DFT results

fluorinated (010)-oriented beta-phase Ga2O3, fluorine areal density 11.6×10¹⁴ cm⁻², top Ga atom (originally bonded to 3 F and 2 O) carrying 3 NMe2 (the surface has 3 F fewer), 1.37 nm² cell / r²SCAN+rVV10 (remark: a state may be metastable; the surface is metastable, as it has a lower form) / Bader charge q of the gallium atom 1.79 e / total ligand charge by Bader partitioning -1.33 e / outward shift of the Ga atom 1.56 angstrom / shortest Ga-surface bond distance, d_min 1.93 angstrom / no. of Ga-surface bonds left 1
GaN(0001), with three F for every four top Ga atoms, top Ga atom (originally bonded to 3 N and 3 F) carrying 1 Cl (the surface has 1 F fewer), 1.40 nm² cell / r²SCAN+rVV10 (remark: the polar slab has an unscreened field) / Bader charge q of the gallium atom 1.84 e / outward shift of the Ga atom -0.07 angstrom / shortest Ga-surface bond distance, d_min 1.93 angstrom / no. of Ga-surface bonds left 5
bixbyite indium(III) oxide in Ia-3, substitutional gallium on the indium site, on the 8a site with 6 O neighbours at a mean 2.18 Å / r²SCAN / gallium Bader net charge at a total defect charge of 0 1.99 e
GaF3(01-12) with one added GaF3 unit, added Ga atom (originally bonded to 6 F) carrying 1 Cl (the surface has 1 F fewer), 2.01 nm² cell / r²SCAN+rVV10 / Bader charge q of the gallium atom 2.03 e / outward shift of the Ga atom 0.09 angstrom / shortest Ga-surface bond distance, d_min 1.92 angstrom / no. of Ga-surface bonds left 4
zeta-niobium(V) oxide, substitutional gallium on the niobium site / r²SCAN / gallium Bader net charge at a total defect charge of 0 2.07 e / gallium Bader net charge at a total defect charge of -2 2.07 e
rutile SnO2 in P42/mnm, Ga on Sn's site / r²SCAN / gallium Bader net charge at a total defect charge of +1 2.04 e / gallium Bader net charge at a total defect charge of -1 2.05 e
tetragonal PTO in P4mm, substitutional gallium on the titanium site / r²SCAN / gallium Bader net charge at a total defect charge of -1 1.97 e
antimonselite (antimony triselenide), substitutional gallium on the antimony site, on the 4c site with 5 Se neighbours at a mean 2.84 Å / r²SCAN+rVV10 / gallium Bader net charge at a total defect charge of 0 1.06 e / gallium Bader net charge at a total defect charge of -2 0.55 e
polar orthorhombic zirconium dioxide, substitutional gallium on the zirconium site / r²SCAN (remark: this charge state isn't settled) / gallium Bader net charge at a total defect charge of -3 0.93 e
ordered Hf0.5Zr0.5O2 in P21, substitutional gallium on the hafnium site, an ordered alloy / r²SCAN / gallium Bader net charge at a total defect charge of +1 2.02 e / gallium Bader net charge at a total defect charge of -1 2.00 e
ordered PbZr0.5Ti0.5O3 in R3m, substitutional gallium on the lead site, on the 3a site with 9 O neighbours at a mean 2.77 Å / r²SCAN / gallium Bader net charge at a total defect charge of +1 1.88 e / gallium Bader net charge at a total defect charge of -1 0.74 e